Q: What does HSE06 give for substitutional carbon on the oxygen site in baddeleyite-type HfO₂ (threefold-coordinated O site, charge state +4, C relaxed off-site into an interstitial–vacancy-like configuration)?
A: The d(C–Hf) for the nearest Hf atom among the neighbours of C and of its original site is 2.51 Å, the longitudinal spring constant between carbon and its nearest hafnium atom among the neighbors of its relaxed and initial positions is 3.0 eV/Å², the C–Hf distance for the 2nd nearest Hf atom among the neighbors of C and of its initial site is 2.51 Å, the C–Hf bond-stretching force constant k (2nd closest Hf among the neighbours of C and of its original site) is 3.3 eV/Å², the C–Hf distance for the 3rd nearest Hf atom among the neighbors of C and of its initial site is 2.67 Å and the C–Hf stretching force constant for the 3rd nearest Hf among the neighbors of C and of its initial site is 3.3 eV/Å².